{"compound": "Ir2MgAl", "space_group": "P4/mmm", "method": "HSE06", "elastic stiffness coefficient c13 [GPa]": 122.3, "elastic stiffness coefficient c33 [GPa]": 315.4, "elastic stiffness coefficient c44 [GPa]": 129.8, "Poisson's ratio from the Hill-averaged bulk and shear moduli": 0.246, "longitudinal sound velocity vl (polycrystalline) [km/s]": 5.276, "S-wave velocity of the polycrystalline material [km/s]": 3.064}
{"compound": "K3MgCuBiO6", "space_group": "C2", "method": "PBEsol+DMFT", "highest long-lived on-site d-electron moment in the paramagnetic (PM) phase [μB]": 0.957, "largest equal-time local magnetic moment of any d shell [μB]": 0.986}
{"compound": "monoclinic SnGe3Se3Te", "space_group": "Pm", "system": "-2.4% biaxial strain in the (001) plane, other dimensions held", "method": "r2SCAN+rVV10", "energy relative to the unstrained structure [meV/atom]": 8.704, "direction-averaged in-plane stress σip (positive for tension) [GPa]": -2.356}
{"compound": "tetragonal LuSb2O4Cl", "space_group": "P4/mmm", "method": "r2SCAN+D3(BJ)", "electron effective mass m* [mₑ]": 0.28}
{"compound": "BeO", "space_group": "I4/m", "method": "MACE-MPA-0 (machine-learned potential)", "E − EZB [meV/atom]": 95.26}
{"compound": "tetragonal NbTi2InB", "space_group": "P4/mmm", "system": "on the lattice of HfTi2InB", "method": "HISS", "calculated E_gap [eV]": 0.0}
{"compound": "In2GaN3", "space_group": "Cmc21", "method": "r2SCAN", "E_f [eV/atom]": -0.2}
{"compound": "ilmenite-type CaPbO3", "method": "HSE06", "E_f [eV/atom]": -1.8}
{"compound": "tetragonal YScInAl", "space_group": "P4mm", "method": "SevenNet-0 (machine-learned potential)", "remark": "without LO-TO splitting", "maximum zone-center phonon frequency (no LO-TO splitting) [1/cm]": 194}
{"compound": "monoclinic YHfAg", "space_group": "P2_1/m", "method": "HSEsol", "average volume per atom [Å^3/atom]": 23}
{"compound": "Pt7Ga", "space_group": "Fm-3m", "method": "PBEsol+SOC", "remark": "doubtful", "density of states N(E) averaged over approximately EF ± 0.2 eV [states/eV per atom]": 1.108}
{"compound": "Ta2CrCo", "space_group": "Fm-3m", "method": "GAM", "elastic stiffness coefficient c12 [GPa]": 140.5, "elastic stiffness coefficient c44 [GPa]": 106.8, "maximum local spin moment [μB]": 1.275, "Poisson's ratio from the Hill-averaged bulk and shear moduli": 0.284, "longitudinal sound velocity vl (polycrystalline) [km/s]": 5.134, "S-wave velocity of the polycrystalline material [km/s]": 2.820}
{"compound": "monoclinic Na2LaScTe4", "space_group": "P2/m", "method": "PBEsol", "remark": "doubtful", "electron effective mass m* [mₑ]": 0.55}
{"compound": "cubic Zn3Al", "space_group": "Pm-3m", "method": "rSCAN", "average volume per atom [Å^3/atom]": 15}
{"compound": "Be2SSe", "space_group": "I-42d", "system": "+1.6% uniaxial strain along [100]", "method": "PBEsol", "lowest optical phonon frequency at Γ (imaginary shown as negative) [1/cm]": 156.1, "orientation-averaged phonon thermal conductivity at 300 K [W/m-K]": 54.32, "in-plane (⊥ c) lattice thermal conductivity at 300 K [W/m-K]": 53.21, "κL along the c axis at 300 K [W/m-K]": 56.53, "lattice thermal conductivity (κxx + κyy + κzz)/3 at 300 K with one isotope per element [W/m-K]": 69.20}
{"compound": "Rb2NaCaF6", "space_group": "Fm-3m", "method": "r2SCAN", "calculated E_gap [eV]": 0.0}
{"compound": "CuAu-type NbIr", "system": "+0.8% biaxial strain in the (110) plane", "method": "N12", "lowest optical phonon frequency at Γ (imaginary shown as negative) [1/cm]": 142.2}
{"compound": "hexagonal CsNaSe", "space_group": "P-6m2", "method": "MS-B86bl", "calculated E_gap [eV]": 2.3}
{"compound": "Ni3Rh", "space_group": "Pm-3m", "method": "HSE06", "B0 [GPa]": 177}
{"compound": "rhombohedral GaAl3BAs5", "space_group": "R3m", "system": "on the lattice of InAl3BAs5", "method": "HSE06", "calculated lowest direct bandgap [eV]": 0.838}
{"compound": "trigonal GeSi2", "space_group": "P3m1", "system": "-1.2% uniaxial strain along [0001]", "method": "MS1", "average volume per atom [Å^3/atom]": 21}
{"compound": "tetragonal La2GeMoO8", "space_group": "I-4", "system": "+0.8% biaxial strain in the (001) plane", "method": "revM06", "calculated E_gap [eV]": 6.1}
{"compound": "tetragonal Al4RhNi", "space_group": "I422", "method": "PET-OMat-S (machine-learned potential)", "average volume per atom [Å^3/atom]": 15}
{"compound": "orthorhombic PbGe", "space_group": "Imm2", "method": "r2SCAN", "average volume per atom [Å^3/atom]": 32}
{"compound": "orthorhombic Ru2PtCu2Al3", "space_group": "Cmm2", "method": "PBEsol", "E_f [eV/atom]": -0.3}
{"compound": "tetragonal ZnCdGeSiAs4", "space_group": "I-4", "method": "optB88-vdW", "remark": "doubtful: it includes the strain energy of another functional's geometry", "E_f [eV/atom]": -0.1}
{"compound": "Cd7S4Te2Se", "space_group": "Imm2", "method": "PBEsol", "E_f [eV/atom]": -0.5}
{"compound": "Ta2Si", "space_group": "I4/mcm", "system": "+1.2% biaxial strain in the (110) plane", "method": "WC", "density of states N(E) averaged over approximately EF ± 0.2 eV [states/eV per atom]": 0.564}
{"compound": "LuYInGa", "space_group": "P4mm", "method": "WC+SOC", "remark": "doubtful", "density of states N(E) averaged over approximately EF ± 0.2 eV [states/eV per atom]": 0.600, "average vF [10⁵ m/s]": 4.332}
{"compound": "Hf2Ti2C3", "space_group": "I4/mmm", "method": "r2SCAN+SOC", "average volume per atom [Å^3/atom]": 13}
{"compound": "monoclinic La2Fe2Al2C", "space_group": "C2/m", "system": "-0.8% biaxial strain in the (001) plane", "method": "r2SCAN", "longest Al bond length in the first coordination shell [Å]": 2.397, "lattice strain perpendicular to the (001) planes [%]": 0.444}
{"compound": "tetragonal CaLiSn", "space_group": "I4/mmm", "system": "on the lattice of CaLiBi", "method": "r2SCAN", "remark": "without LO-TO splitting", "maximum zone-center phonon frequency (no LO-TO splitting) [1/cm]": 331}